According to PBEsol on HSE06 geometries, interstitial O paired with interstitial O in α-quartz silica (space group #154) (charge +1, spin 1/2, about C2 symmetry, nucleus: O with 2 Si at 1.64 Å, 2.08 Å from the atom with the most spin, mean of 2 alike) has a Fermi contact hyperfine coupling a_iso of ¹⁷O of 0.45 MHz, a ¹⁷O dipolar hyperfine coupling T (A∥ = a_iso + 2T) of 1.99 MHz and a Voronoi atomic spin population ρ of -0.012 electrons.
According to PBEsol on HSE06 geometries, the O vacancy paired with an Al-for-Hf substitution in baddeleyite-type hafnium oxide (charge 0, spin 1/2, on the O site with 3 Hf at a mean 2.08 Å, about C1 symmetry, nucleus: O with 1 Al at 1.84 Å and 2 Hf at 2.04 to 2.14 Å, 4.02 Å from the atom with the most spin) has a Fermi contact hyperfine coupling a_iso of ¹⁷O of -12.5 MHz, a ¹⁷O dipolar hyperfine coupling T (A∥ = a_iso + 2T) of -1.25 MHz, a ¹⁷O quadrupolar coupling constant CQ of -1.24 MHz and a Voronoi atomic spin population ρ of 0.026 electrons.